{"compound": "ScAl", "space_group": "Pm-3m", "system": "Mo impurity, chemical potentials bounded by the elemental phases or spontaneous vacancy formation, competing compounds not considered", "method": "PBEsol on r2SCAN geometries", "remark": "the same calculation in r2SCAN missed its lab check; this route is in doubt", "equilibrium activation energy of diffusion by Sc vacancies, from its most stable site (Sc-rich) [eV]": 5.10, "equilibrium activation energy of diffusion by Al vacancies, from its most stable site (Sc-rich) [eV]": 3.50, "equilibrium activation energy of diffusion by Sc vacancies, from its most stable site (Al-rich) [eV]": 2.30, "equilibrium activation energy of diffusion by Al vacancies, from its most stable site (Al-rich) [eV]": 4.43}